First-principles data

Calculations on double perovskite Ba2YNbO6 with r²SCAN (remark: doubtful) yield a directionally averaged hole effective mass (harmonic mean) of 1.451 mₑ.
Calculations on HgHfN2 (space group P3m1) with r²SCAN yield a directionally averaged hole effective mass (harmonic mean) of 0.276 mₑ.
Calculations on monoclinic Ge2S3Se (space group Cm) with rVV10 yield a directionally averaged hole effective mass (harmonic mean) of 1.544 mₑ.
With LDA, we obtain for tetragonal Sr4ZnCdPb4O2S12 (space group P-4) (remark: doubtful) a directionally averaged hole effective mass (harmonic mean) of 1.365 mₑ.
Calculations on monoclinic C24H16 (space group P21) (at 8 GPa) with r2SCAN+D3(BJ) (remark: doubtful: the cell isn't fully relaxed) yield a directionally averaged hole effective mass (harmonic mean) of 0.966 mₑ.
With r²SCAN, we obtain for InB6Sb7 (space group R3) a directionally averaged hole effective mass (harmonic mean) of 0.183 mₑ.
With r²SCAN, we obtain for monoclinic Ru2Ge3 (space group C2/c) (remark: doubtful: the gap is so narrow that the bands may be inverted) a directionally averaged hole effective mass (harmonic mean) of 0.212 mₑ.
Calculations on orthorhombic NiGaF5 (space group Immm) with PBEsol+U (remark: doubtful) yield a directionally averaged hole effective mass (harmonic mean) of 5.138 mₑ.